Computed values

Within hybrid DFT (HSE06), Ba2Rh (space group P-3m1) is found to have an average DOS within approximately ±0.2 eV of the Fermi level of 0.594 states/eV per atom, an average electron speed at the Fermi level of 4.914 10⁵ m/s, a Voigt–Reuss–Hill shear modulus of 4.11 GPa, an E_VRH of 10.98 GPa, a stiffness matrix element C11 of 31.61 GPa and a stiffness matrix element C12 of 11.80 GPa.
TiPtZnIn (space group F-43m) was studied in DFT (PBEsol), where its atomic volume equals 16.2 Å^3/atom.
Within DFT (r2SCAN), LaCuGa2Al (space group Imm2) (in the LaPtGa2Al lattice) is found to have a dimensionless electron–phonon coupling λel-ph of 0.343 and an electron mean free path λ (300 K) of 10.70 nm.
Ba2Zn2GePb (space group Amm2) was studied in r2SCAN+rVV10, where its average DOS within approximately ±0.4 eV of the Fermi level equals 0.319 states/eV per atom.